Simulation summary

Cd₃PbS₂Te₂ in R3m, No. 160; AM05; electron band mass: 0.17 m0
C₁₆H₁₂O₂Se₉ in P1̄, No. 2, in the C₁₆H₁₂O₂S₉ lattice; LDA; electron band mass: 5.12 m0
CdZn₄S₂Se₃ in Imm2, No. 44, (100) biaxial strain, ε = -3%; r²SCAN; electron band mass: 0.15 m0
magnesium lead chloride (Mg₂PbCl₆) in P3̄1m, No. 162, (0001) biaxial strain, ε = -1.5%; LDA; electron band mass: 0.82 m0
magnesium lanthanum tin oxide (MgLa₂SnO₆) in R3̄, No. 148; r²SCAN; electron band mass: 0.97 m0
Sr₂HFBr₂ in P4̄m2, No. 115; PBEsol; electron band mass: 0.45 m0
As4SO7 in P-1; r2SCAN+D3(BJ); electron band mass: 1.12 m0
C7H3ClN2O2 in P-1, at 3 GPa; r2SCAN+D3(BJ)-ATM (remark: doubtful); electron band mass: 5.40 m0
zirconium titanium palladium silicide (ZrTiPd₂Si₂) in R3m, No. 160; AM05; electron band mass: 0.90 m0
hexagonal close-packed Ar, at a pressure of 1 GPa; rVV10; electron band mass: 0.50 m0; vs observed: Ar (solid, Fm-3m) at ambient pressure: electron mass = 0.5 m_e (from Wannier series of Xe impurity, impurity exciton spectra)
Cd₂AlNS₂ in Cmc2₁, No. 36, in the Zn₂AlNS₂ lattice; r²SCAN; electron band mass: 0.26 m0
C14H14Cl2N2O4Pt in C2/c, at 3 GPa; HSE06+D3; electron band mass: 2.76 m0
wurtz-stannite AgCd₂GaS₄, -3.6% axial strain along [001] at fixed cross-section; r²SCAN; electron band mass: 0.17 m0
CO₂ phase I, at a pressure of 1 GPa; r2SCAN+D3(BJ); electron band mass: 0.71 m0
RbLuTe2 in P63/mmc; r2SCAN+SOC; electron band mass: 0.47 m0
moganite (SiO₂) in C2/c, No. 15, +3% [100] uniaxial strain; r²SCAN; electron band mass: 0.50 m0; vs observed: SiO2 (amorphous): electron mass = 0.5 m_e (film, tunnelling effective mass, thermally grown thin oxide, Fowler-Nordheim tunnelling)
Lu₂OS₂ in P2₁/c, No. 14, at a pressure of 5 GPa; r²SCAN; electron band mass: 1.61 m0
potassium aluminum telluride (KAlTe₂) in P4₂/m, No. 84, (001) biaxial strain, ε = +3%; mBJ; electron band mass: 1.26 m0
InGeTe₃ in R3̄, No. 148; PBEsol+D3(BJ); electron band mass: 0.08 m0
Zn₂Sb₂O₇ in C2/m, No. 12, +2.4% axial strain along [001] at fixed cross-section; AK13; electron band mass: 0.37 m0
Li₆PO₅I in F4̄3m, No. 216; LDA; electron band mass: 0.54 m0
CaMn₃SiGe₃O₁₂ in R3̄, No. 148; PBEsol+SOC (remark: not the ground state); electron band mass: 0.38 m0
SiCl₂F₃I in Cmce, No. 64; LDA; electron band mass: 1.31 m0
Al₅PSb₄ in R3m, No. 160, (0001) biaxial strain, ε = +1%; OFR2; electron band mass: 0.15 m0